We ran HSE06 on CsRbSb2S4 (C2, #5) and found that its minimum distance between any two atoms is 2.417 Å.